YCuSe₂ [#166]; DFT-LDA; hole effective mass (harmonic mean over directions): 0.416 m0; elastic modulus C11: 64.75 GPa; elastic modulus C12: 29.56 GPa; elastic modulus C13: 50.14 GPa; elastic modulus C33: 179.0 GPa
Hg₃Mg₂Zn₂Se₇ [#1]; DFT (PBEsol); hole effective mass (harmonic mean over directions): 0.163 m0; shear modulus (VRH average): 17.50 GPa; VRH Young's modulus: 47.31 GPa; frequency of the highest optical mode at Γ in the computed cell: 283.1 1/cm; excess enthalpy over a mechanical mixture of R3 Hg₃Zn₄Se₇ and R3 Hg₃Mg₄Se₇: 2.298 meV atom⁻¹; Poisson's ratio νH in the Hill approximation: 0.352
Mg₂Sc₂N₂SO [#139]; OFR2; hole effective mass (harmonic mean over directions): 0.349 m0
Zn₅NiV₄O₁₆ [#12]; DFT (PBEsol); hole effective mass (harmonic mean over directions): 4.379 m0; shear modulus (VRH average): 52.87 GPa; VRH Young's modulus: 139.8 GPa; frequency of the highest optical mode at Γ in the computed cell: 871.6 1/cm; max. atomic spin moment ms: 1.492 Bohr magnetons; excess enthalpy over a mechanical mixture of Cmce Zn₃V₂O₈ and Cmce Ni₃V₂O₈: 2.180 meV atom⁻¹
B₄P₃N [#44]; HSE06 hybrid DFT; hole effective mass (harmonic mean over directions): 0.339 m0
AuBiF₄ [#141]; r2SCAN+D4; hole effective mass (harmonic mean over directions): 5.976 m0
Fr₂NaTl₃Cl₆ [#38]; DFT (PBEsol); hole effective mass (harmonic mean over directions): 0.754 m0
CsMgSb [P4/nmm]; r2SCAN meta-GGA; hole effective mass (harmonic mean over directions): 0.547 m0
KGaO₂ (potassium metagallate) [#122]; r2SCAN+D3(BJ); hole effective mass (harmonic mean over directions): 3.573 m0
RbInPH [P63mc]; DFT (PBEsol); hole effective mass (harmonic mean over directions): 0.256 m0; shear modulus (VRH average): 20.86 GPa; VRH Young's modulus: 51.57 GPa; elastic modulus C11: 73.66 GPa; elastic modulus C12: 28.47 GPa
Mg₃Zn₃S₄Se₂ [#156]; TASK; hole effective mass (harmonic mean over directions): 0.524 m0
BaSe₃ (barium triselenide) [#127]; DFT (PBEsol); hole effective mass (harmonic mean over directions): 0.560 m0; shear modulus (VRH average): 29.87 GPa; VRH Young's modulus: 74.14 GPa; relative energy vs. the P-421m polymorph: 37.41 meV atom⁻¹; Poisson's ratio νH in the Hill approximation: 0.241